Compound  Space group  System  experiment  Method  Remark  Result
In1 Sn1  P4/mmm  -  -  revPBE  -  mean atomic volume 29 Å3/atom
1T-PtSe2  P-3m1  neutral F interstitial, 27-atom cell  -  PBE+D3(BJ)  -  maximum host-atom displacement Δr$_{max}$ 0.178 Å
CoAu3  Pm-3m  -  -  DFT-PBEsol  doubtful  mean density of states in a window of roughly ±0.4 eV centred on E$_F$ 1.164 states/eV per atom
ordered In$_{0.6}$Ga$_{0.4}$P$_{0.4}$As$_{0.6}$  R3m  -  -  DFT-PBEsol  -  E$_{form}$ -0.2 eV atom⁻¹
B1 N1  Cmc2$_1$  neutral B-site vacancy, (10$\bar{1}$0) biaxial strain ε = -3%, 32-atom cell, N-rich limit  -  DFT-PBE  doubtful: it includes the strain energy of another functional's geometry  formation energy 5.3 eV
Nb1 Re1 S3 Te1  P3m1  Bi on the Te site, 1 out of 4  -  PET-MAD-S 1.6 (machine-learned potential)  doubtful: it includes the strain energy of another functional's geometry  energy of substitution 0.1 eV
C1 P4 Zr4(100)  I4/mmm  9.2-Å-thick slab  -  DFT-r2SCAN  doubtful: it includes the strain energy of another functional's geometry  surface energy 0.8 J m⁻²
InAlPAs  P3m1  -  -  DFT-PBEsol  -  elastic constant C$_{44}$ 27.48 GPa; Poisson's ratio ν$_H$ in the Hill approximation 0.290; longitudinal wave velocity of the polycrystalline aggregate 5.150 km s⁻¹; polycrystalline transverse sound velocity 2.803 km s⁻¹; Debye temperature (elastic) 322.7 K
Al1 Ga2 Rh3 Th3  Amm2  -  -  DFT (LDA)  doubtful: it includes the strain energy of another functional's geometry  energy of mixing ΔE$_{mix}$ (reference states: ThRhAl and ThRhGa, both in space group P$\bar{6}$2m) -3.621 meV atom⁻¹
B3 Re7  P6$_3$mc  neutral O at an interstitial site, cell size N$_{atoms}$ = 40  -  DFT-r2SCAN  -  maximum host-atom displacement Δr$_{max}$ 0.315 Å
hcp Al(10$\bar{1}$0)  -  4.9-Å-thick slab  Al (Fm-3m): work function 4.3 eV (approximate value)  DFT-PBE  -  E$_{vac}$ − E$_F$ 4.1 eV
C1 Ga2 S1  R3m  neutral Ga-site vacancy (4-fold site), 28-site supercell, all Δμ = 0 relative to the elemental phases  -  DFT (LDA)  -  formation energy 3.3 eV
CaPtO3  Cmcm  neutral Ca-on-Pt antisite, 30-atom cell  -  DFT-PBE  doubtful  theoretical widest DOS gap near the Fermi level E$_F$ 0.888 eV
ordered Ge$_{0.5}$Sn$_{0.5}$O$_2$  C2  -  -  LAK  -  theoretical bandgap 3.0 eV
VCoNiSi3  R3m  Ta substituting for V, 1 in 4  -  WC  doubtful: it includes the strain energy of another functional's geometry  energy of substitution 0.2 eV
Al4 B7 Ga1 N12  P3m1  -  -  DFT-PBEsol  -  bulk modulus B$_0$ 268 GPa
Ge1 Se6 Sn2  C2/m  isolated sheet, layer count 1  -  HSE06@PBE  -  theoretical minimum direct band gap 0.999 eV
MnP-type PtSi(100)  -  5.6-Å-thick slab  -  rev-vdW-DF2  doubtful: it includes the strain energy of another functional's geometry  surface energy 1.8 J m⁻²
BaZrAl4Ge4  P2/m  -  -  SevenNet-l3i5 (machine-learned potential)  doubtful: it relaxed to a cell whose proportions differ from the given one's by over 8%  bulk modulus B$_0$ 66 GPa
Br2 Ge1 I2 Pb1  P2/m  isolated sheet, thickness of 3 layers  -  HSE03  -  theoretical bandgap 2.6 eV
Ge1 Ni7 Pt1 Si3  Pm  -  -  PET-OMat-S (machine-learned potential)  doubtful: the cell and its end members may not have kept one structure  energy of mixing ΔE$_{mix}$ (reference states: Ni$_8$GeSi$_3$ and Pt$_8$GeSi$_3$, both in space group Pm) 6.962 meV atom⁻¹
AlN  -  (110) film, about 11 Å thick, with Sc for the outermost Al  -  PW91  -  theoretical minimum direct band gap 1.681 eV
Al4 As3 In2 P2 Sb1  Cm  -  -  PET-MAD-S 1.6 (machine-learned potential)  -  longitudinal wave velocity of the polycrystalline aggregate 5.096 km s⁻¹; polycrystalline transverse sound velocity 2.851 km s⁻¹; Debye temperature (elastic) 324.0 K
Al1 Co8 Nb1 Ta2  C2/m  -  -  DFT-PBE  -  mean atomic volume 12 Å3/atom